{"formula": "Sn4NdSb4", "sg": "P-3m1", "xc": "r²SCAN+rVV10", "remark": "4f moments left out", "net magnetic moment μ [μ_B/atom]": 0.0}
{"formula": "WHf2O7", "sg": "C2", "xc": "PBE", "net magnetic moment μ [μ_B/atom]": 0.0}
{"formula": "GeSbAs2Te", "sg": "P1", "xc": "vdW-DF3-opt2", "net magnetic moment μ [μ_B/atom]": 0.0}
{"formula": "NbTiO3", "sg": "R3c", "xc": "r²SCAN+U", "net magnetic moment μ [μ_B/atom]": 0.0}
{"formula": "Sm3K2H3S4", "sg": "P-3m1", "xc": "r²SCAN", "remark": "4f moments left out", "net magnetic moment μ [μ_B/atom]": 0.0}
{"formula": "Lu2InH", "sg": "I-4m2", "xc": "PBE", "net magnetic moment μ [μ_B/atom]": 0.0}
{"formula": "(H3O)Li2(HSO4)(SO4)·H2O", "sg": "P1", "xc": "r²SCAN", "net magnetic moment μ [μ_B/atom]": 0.0}
{"formula": "MnMgNa2O4", "sg": "P2/m", "xc": "r²SCAN+U", "net magnetic moment μ [μ_B/atom]": 0.0}
{"formula": "NpNiLa2O6", "sg": "P21/c", "xc": "r²SCAN", "net magnetic moment μ [μ_B/atom]": 0.0}
{"formula": "CaYO2(NO2)", "sg": "Cmm2", "xc": "HSE06", "net magnetic moment μ [μ_B/atom]": 0.0}
{"formula": "potassium tetraiodozincate", "sg": "Cmcm", "xc": "r²SCAN+rVV10", "net magnetic moment μ [μ_B/atom]": 0.0}
{"formula": "PbF2", "sg": "P-3m1", "xc": "HSE06", "net magnetic moment μ [μ_B/atom]": 0.0}